Computed values

When a 2D sheet of AgBrCl [Cm] (4L) is calculated with HSE06+D3(BJ), the density of states within about 0.2 eV of the Fermi level is 0.594 states/eV per atom.
We ran DFT (r2SCAN) on the (101) surface of CaScAu₄ intermetallic [P4/mmm] (13.3 Å thick film) and found that its density of states within about 0.2 eV of the Fermi level is 0.482 states/eV per atom.
We ran HSEsol+SOC on a (0001)-oriented film of Ni₂AgIn₂ intermetallic (thickness: approx. 10 Å, indexing: ordered cell, substitution: Al for outermost In) and found that its density of states within about 0.2 eV of the Fermi level is 0.416 states/eV per atom.
When the (101̄1) surface of Nb₆Ni₇ μ phase (4.1 Å thick film) is calculated with HISS, the density of states within about 0.2 eV of the Fermi level is 0.757 states/eV per atom.
We ran DFT (r2SCAN) on a (100) film of NbPd (about 9 Å thick (on the ordered crystal's own axes), with V for the outermost Nb) and found that its density of states within about 0.2 eV of the Fermi level is 0.832 states/eV per atom, its spin polarisation near the Fermi level is 20.79 % and its largest spin moment on one atom is 2.455 μB.
We ran DFT-PBEsol on a (110)-oriented film of iron silicide (FeSi) (approx. thickness 14 Å, Os instead of the outermost Fe) and found that its density of states within about 0.2 eV of the Fermi level is 0.389 states/eV per atom.
When the (010) surface of chromium molybdenum arsenide (CrMoAs₂) [Pmc2₁] (18.7 Å thick film) is calculated with v2-sregTM, the density of states within about 0.2 eV of the Fermi level is 0.823 states/eV per atom.
When Mg₂Rh₃In intermetallic [P4/mmm] is calculated with hybrid DFT (HSE06), the density of states within about 0.2 eV of the Fermi level is 0.317 states/eV per atom.